Computed values

crystal & symmetry & case & method & remark & substitution energy [eV] \\
\hline
In7Zn & #225 & Mg_Zn defect, substituted fraction x = 1/4 & MACE-MPA-0 (machine-learned potential) & - & -0.47 \\
GaCoY & #157 & Hg_Ga defect, substituted fraction x = 1/9 & HSE06 & doubtful: the cells may differ in a second way, such as a distortion that only some of them made, so their differences needn't come from the stated change & 0.69 \\
TiBe12 & #139 & Sc_Ti defect, substituted fraction x = 1/4 & PET-MAD-S 1.6 (machine-learned potential) & - & 0.43 \\
Ga3Cu2Ca & #191 & Pt_Cu defect, substituted fraction x = 1/12 & HSE06 & - & -1.51 \\
BiRh4Sr2Sb3 & #21 & Cd_Sb defect (5-fold site), substituted fraction x = 1/9 & SG4 & doubtful: it includes the strain energy of another functional's geometry & 1.69 \\
AuGa5Te8 & C2 & I substituting for Te (site 2 of 4), 1 in 16 & r²SCAN+SOC & doubtful: it includes the strain energy of another functional's geometry & 0.35 \\
CuY2Mg3 & #166 & Sc_Y defect, substituted fraction x = 1/8 & PBEsol & - & 0.24 \\
Pb2SSe & #6 & Te_S defect (site 1 of 3), substituted fraction x = 1/12 & LDA & doubtful: it includes the strain energy of another functional's geometry & 0.71 \\
Zn4KP3 & #166 & As_P defect (6-fold site), substituted fraction x = 1/12 & r²SCAN+D3(BJ)-ATM & - & 0.05 \\
InScN2 & #15 & O_N defect (next to 3 In and 3 Sc), substituted fraction x = 1/16 & r2SCAN & - & -1.91 \\
ZnCo2Zr & #123 & Cd_Zn defect, substituted fraction x = 1/8 & BEEF-vdW & doubtful: it includes the strain energy of another functional's geometry & 0.88 \\
Mg2SiO4 & Cmc21 & Cu substituting for Mg (4-fold site), 1 in 20 & r2SCAN & - & 4.58 \\
Zr2Ni2Au & P4/mbm & Ti substituting for Zr, 1 in 12 & r2SCAN & - & 0.40 \\
Ga2Ni2Sr & #67 & Co_Ni defect (5-fold site), substituted fraction x = 1/12 & HSE06 & - & 1.40 \\
PtSi3As2 & #1 & Au_Pt defect (site 2 of 2), substituted fraction x = 1/6 & PET-OMAD-S (machine-learned potential) & - & 1.95 \\
VSe & Cmcm & Au substituting for V, 1 in 16 & PBEsol & - & 1.78 \\